DFT results

| compound | symmetry | case | functional | remark | result |
|---|---|---|---|---|---|
| otherwise hydrogen-terminated GaN(0001) surface with one substitutional indium atom on the nearest same-sublattice top-layer site not bonded to the reaction site | - | reaction CH3* + H* → CH4(g) (recombinative desorption) at two neighbouring top atoms (Ga-CH3 and Ga-H), H on three top atoms in four, 1.05 nm² cell | HSE06-D3(BJ)//r²SCAN+rVV10 | not checked against measurements | reaction energy to the separated products 2.26 eV; energy of reaction to the adsorbed products (desorption not included) 2.09 eV; energy cost of desorbing the gaseous product from the surface 0.18 eV |
| the reaction CH2C(O)CHC(CH)O* + O* → CH2C(O)CHC(C)O* + OH* on Co(0001) | - | - | RPBE//rev-vdW-DF2 | - | activation barrier from reactants adsorbed at infinite separation 1.48 eV |
| amorphous In-Ga-Zn oxide (In:Ga:Zn = 3:1:1) | - | Ga atom (neighbours O at 1.86, 1.87, 1.93, 1.98 and 2.05 Å; nearest metal In at 3.00 Å), defect-free, quenched sample 2 | HSE06 ΔSCF on r²SCAN geometries | not checked against measurements; a learned potential made the glass | Ga 2p core-level binding energy shift relative to the Ga average in the defect-free film -0.26 eV |
| AsH3 adsorbed on bare cubic TaN(100), distorted | - | coverage 0.65 per nm², intact | vdW-DF2 | the same calculation in r2SCAN+rVV10 missed its lab check; the thin slab distorts; the surface is metastable, as it has a lower form; at best metastable, as a reacted form is lower in r2SCAN+rVV10 | Ead (negative values indicate attraction to the surface) -0.44 eV |
| antipolar Hf0.5Zr0.5O2 (orthorhombic, Pbca, No. 61) with cation-site occupancies of 6.25% Gd and 3.12% Ce and a compensating O-site vacancy fraction of 1.56% | - | stress-free, one quasi-random Zr15Hf14Gd2CeO63 cell | r²SCAN+rVV10 | - | ECN(Gd) 6.9; average first-shell bond length of Gd 2.310 Å; ECN(Hf) 6.8; average first-shell bond length of Hf 2.133 Å; ECN(Zr) 6.7; average first-shell bond length of Zr 2.148 Å |
| OsAl | No. 221 | Cl bound to the Os vacancy | RPBE on rescaled r²SCAN geometries | not checked against measurements | log₁₀ cv for 50% Cl trapping at 100 °C (cv in vacancies per host atom) -60.4; log₁₀ cv for 50% Cl trapping at 400 °C (cv in vacancies per host atom) -34.3; log₁₀ cv for 50% Cl trapping at 800 °C (cv in vacancies per host atom) -22.2 |
| hydrogenated amorphous silicon carbonitride (SiCN:H) with 39% H (modelled as Si36N22C28H54) | - | reaction Si-N + H2 → Si-H + H-N of one molecule with one Si-N bond, at one 1.75 Å bond picked for a low transition state, with the attacked Si bonded to 2 N and 2 C, and the leaving N to 1 H and 2 Si at angles of 108° and 115° to the bond, before the molecule comes | r²SCAN+rVV10 | the glass is a bond-switching model | Bader atomic charge Q of the attacked silicon centre 2.88 e; QTAIM charge of the leaving N atom -1.98 e |
| CuAu-I Ga0.5Al0.5As | - | silver at an interstitial site (Ag_i), an ordered alloy, with the pure elements as reservoirs | HSE06 | a lower state may be missing; the guest may have taken a host atom's site; not checked against measurements | E_f(q = -1, EF = E_VBM) 4.16 eV |
| the reaction CH3CH2CC* → CH3CHCC* + H* on Co/Si-terminated CoSi2(110) | - | - | r²SCAN+rVV10//rev-vdW-DF2 | not checked against measurements | reaction energy with each species adsorbed separately 0.33 eV |
| dissociation of an isolated Rh(O)H molecule into RhO and H⁻ upon capture of a free electron | - | - | r²SCAN-D4//ωB97X-D3(BJ) | not checked against measurements | thermodynamic threshold (T = 0 K) 2.02 eV |
| gaseous BClBr⁺ | - | singlet, cation of: bromochloroboron | ωB97X-D3(BJ) | - | Hirshfeld charge of the boron atom 0.38 e; Hirshfeld charge of the chlorine atom 0.27 e; Hirshfeld charge of the bromine atom 0.35 e |
| bare Mo(110) | - | reaction Si(nBu)(OH)3 → C4H11O3Si* + H* (by O-H scission; Si(nBu)(OH)3 = butyltrihydroxysilane), 1.12 nm² cell | RPBE//r²SCAN+rVV10 | not checked against measurements | reaction energy from the separated reactants to the adsorbed products, with the surface annealed -1.35 eV |
| clean Cu(111) surface | - | reaction Hf(NMe2)4 → C8H23HfN4* + H* (by C-H scission; Hf(NMe2)4 = tetrakis(dimethylamido)hafnium) at a full inhibitor layer of benzotriazole (bound by benzotriazole → C6H4N3* + ½ H2; 4.7 per nm²), less one molecule per cell,, 1.48 nm² cell | r²SCAN+rVV10 | the inhibitors move aside, over an unknown barrier | QTAIM charge of the reacting Cu atom at the transition state 0.04 e; QTAIM charge of the reacting C atom at the transition state 0.58 e; QTAIM charge of the reacting H atom at the transition state -0.19 e |
| Ir3Si5 | No. 14 | - | optB88-vdW//rev-vdW-DF2 | - | formation energy per atom -0.52 eV/atom |
| N on O's site in amorphous Ga-Zn oxide (Ga:Zn = 1:5) | - | at an O site originally bonded to Ga at 1.82 Å, Ga at 1.84 Å, Zn at 1.98 Å | HISS | a learned potential made the glass; not checked against measurements, and a related check on crystals missed; a single hole may be bound too weakly; one site in one model | transition level ε(+1/0) measured down from the CBM 3.02 eV; transition level ε(0/-1) measured down from the CBM 1.50 eV; transition level ε(+1/0) measured from the VBM 0.36 eV; transition level ε(0/-1) measured from the VBM 1.89 eV |
| gas-phase ligand exchange Ti(N(CH3)2)4 + Si2H6 → TiH(N(CH3)2)3 + CH3N(CH3)SiH2SiH3 | - | - | ωB97X-D3(BJ) | - | distance between the Ti and N atoms of the reacting bond in the first reactant 1.90 Å; Ti–N Mayer bond order in the first reactant (reacting bond) 0.96; Hirshfeld charge q_Ti in reactant 1 0.51 e; internuclear distance of the reacting Si–H bond in the second reactant 1.49 Å; Mayer bond order of the reacting Si-H bond in the second reactant 0.95; q_Hirshfeld(Si) at the reaction site in reactant 2 0.2 e |
| Ir | No. 225 | I–vacancy complex | RPBE on rescaled r²SCAN geometries | not checked against measurements; the small cell strains the interstitial, raising its energy | log₁₀ cv for 50% I trapping at 100 °C (cv in vacancies per host atom) -122.2; log₁₀ cv for 50% I trapping at 400 °C (cv in vacancies per host atom) -68.3; log₁₀ cv for 50% I trapping at 800 °C (cv in vacancies per host atom) -43.3 |
| a-Si3N4 with an areal density of 4.3 per nm² for NH2 and 4.3 per nm² for NH | - | reaction Ru(tmm)(CO)3 → Ru(tmm)(CO)2* + CO (Ru(tmm)(CO)3 = tricarbonyl(trimethylenemethane)ruthenium) at a full inhibitor layer of acetylacetone (enol) (bound by Hacac + NH2* → C5H7O2* + NH3; 3.4 per nm²), less one molecule per cell,, 1.16 nm² cell | rev-vdW-DF2//r²SCAN+rVV10 | not checked against measurements; from a constrained structure, not a true saddle; its edge-sharing tetrahedra may be unusually reactive; one patch of a glass that a learned potential made; the slab has a lower form | TS energy relative to separated reactants 1.34 eV; ΔE‡ (from the adsorbed state) 1.92 eV; ΔETS = ETS(with inhibitor) − ETS(without inhibitor), best site on each surface 0.35 eV |
| the gas-phase dissociative electron attachment e⁻ + ZnEt(OSiMe3) → Zn(OSiMe3)⁻ + C2H5 | - | - | PBE0-D3(BJ)//ωB97X-D3(BJ) | not checked against measurements | thermodynamic threshold (T = 0 K) 1.02 eV |
| isolated fluorine adatom on an unsupported 2H-WSe2 monolayer | - | - | HSE06 | such values missed their lab check | transition level ε(+1/0) measured from the VBM 0.18 eV; transition level ε(+1/0) measured down from the CBM 1.89 eV; vacuum-aligned ε(+1/0) -5.29 eV; transition level ε(0/-1) measured from the VBM 0.73 eV; transition level ε(0/-1) measured down from the CBM 1.35 eV; vacuum-aligned ε(0/-1) -4.74 eV |
| gas-phase reaction AlCl2(OiPr) → AlCl2(OH) + propene | - | - | transition-state theory on CCSD(T)//PBE0-D3(BJ) | not checked against measurements | log10 k∞ (s⁻¹) at 200 °C -14.3; log10 k∞ (s⁻¹) at 300 °C -9.3; log10 k∞ (s⁻¹) at 400 °C -5.8 |
| ZnInGaO4 | No. 160 | barium atom occupying a gallium lattice site (Ba_Ga), with the pure elements as reservoirs | rev-vdW-DF2 with HSE06 band edges | not converged with the cell's size; not checked against measurements | formation energy for EF in the middle of the band gap 2.65 eV; ground-state defect charge for EF − EV = Eg/2 -1 e |
| one CO molecule on free-standing graphene with a ten-atom hole (two fused rings) whose 8 rim atoms each carry one H | - | - | rev-vdW-DF2 on r²SCAN+rVV10 geometries | r2SCAN+rVV10 missed its lab check on the few such cases measured | physisorption energy (negative if bound) -0.128 eV |
| gas-phase oxidative addition CoCp(CO) + H2 → CoH2Cp(CO) | - | - | ωB97X-D3(BJ) | - | ΔrS(298 K, 1 bar) -138.4 J/(mol K); zero-point energy correction to the reaction enthalpy 19.8 kJ/mol |
| overlayer of SiCl on the TiSi2(131) slab terminated by both Si and Ti atoms (Strukturbericht C54, bulk axes a < b < c) | - | 1.11 nm² cell | rev-vdW-DF2 | - | eΦ at an adsorbate coverage of 3.6 per nm² 5.11 eV; layer-averaged Bader charge of the adsorbates at a surface density of 3.6 nm⁻² -0.35 e; eΦ at an adsorbate coverage of 5.4 per nm² 5.21 eV; layer-averaged Bader charge of the adsorbates at a surface density of 5.4 nm⁻² -0.28 e; eΦ at an adsorbate coverage of 7.2 per nm² 5.36 eV; layer-averaged Bader charge of the adsorbates at a surface density of 7.2 nm⁻² -0.22 e |
| atomic Ti adsorbed on N/Ti-terminated TiN(100) | - | - | r²SCAN+rVV10//rev-vdW-DF2 | the same calculation in rev-vdW-DF2 missed its lab check | formation energy referenced to solid Ti 2.35 eV |
| F-covered GaN(10-10) at a coverage of 2.0 F atoms/nm², starting from the clean surface | - | 0.99 nm² cell | r²SCAN+rVV10 | - | valence-band maximum (VBM) of the upper half-slab on the absolute vacuum scale -7.09 eV; CBM of the slab's upper half vs. vacuum -6.11 eV |
| AlN | - | chlorine atom occupying a nitrogen lattice site (Cl_N), charge -1, spin 1/2, about Cs symmetry, nucleus: N with 4 Al at 1.87 to 1.92 Å, 3.65 Å from the atom with the most spin, mean of 2 alike | DD-PBE0 on HSE06 geometries | - | isotropic part of the nitrogen-14 hyperfine tensor 14.2 MHz; axial part b of the ¹⁴N hyperfine interaction (A∥ = a_iso + 2b) 1.17 MHz; ¹⁴N nuclear quadrupole coupling constant 0.29 MHz; Voronoi atomic spin population ρ 0.031 electrons |
| V_In + H near the interface of a-HfO2 on a-In2O3 | - | 3.0 Å into the amorphous In2O3 from interface 1 | HSE06 | one site in one model; a broken-symmetry spin state; its depth differs with its charge; this method missed its lab check | 17O isotropic hyperfine interaction at the main spin-bearing atom, charge state +3 -75.2 MHz |
| the gas-phase dissociative ionization e⁻ + FeBr2(CO)4 → FeBr(CO)4 + Br⁺ + 2 e⁻ | - | - | ωB97M-V//ωB97X-D3(BJ) | not checked against measurements; the double hybrid and the other functionals disagree | thermodynamic threshold (T = 0 K) 13.92 eV |
| polar orthorhombic (Pca21) HfO2 with Te on 12.5% of the cation sites | - | stress-free, one quasi-random Hf28Te4O64 cell, uniform polarization reversal with the polar and spacer layers swapping roles | LDA | not checked against measurements | transition-state energy for polarization switching, relative to the initial polar state 137.3 meV per formula unit; total energy change on polarization reversal with the dopant configuration frozen 6.6 meV per formula unit; ½ΔP on switching, c-axis component 47.4 μC cm⁻² |
| anatase TiO2 | - | vacancy–hydrogen complex (v_Ti–H_i), charge -3 | r2SCAN | such values missed their lab check, which had only other elements | initial-state Ti 2p core-level shift ΔEB with respect to the perfect crystal for the atom at 4.1 Å from the defect centre -0.58 eV; initial-state Ti 2p core-level shift ΔEB with respect to the perfect crystal for the atom at 4.3 Å from the defect centre -0.56 eV |